Calculations on a surface Zr atom (bonded to 6 O, and to N of the adsorbate; 1.2 Å below the adsorbate-free surface's top heavy atom) beside the adsorbed product of the step O-Zr(C5H5)(NMe2)2* + O3 → O-Zr(C5H5)(NMe2)(NMeCH2-OOOH)* (earlier: ZrCp(NMe2)3 binds at O-H and loses NMe2 as HNMe2) on surface-hydroxylated m-ZrO2(-111) (4.5 OH_br/nm²) (adsorbate coverage of 0.75 per nm²) with r²SCAN ΔSCF on r²SCAN+rVV10 geometries (remark: its lab check passed, but had no case like this; the product may have lower forms; less sure for a transition metal in a compound) yield a XPS chemical shift of Zr 3d5/2 from the substrate component of 0.19 eV, a Zr 3d5/2 BE shift from the substrate line (initial-state part only) of 0.24 eV and a screening component of the substrate-referenced zirconium 3d5/2 binding-energy shift of -0.05 eV.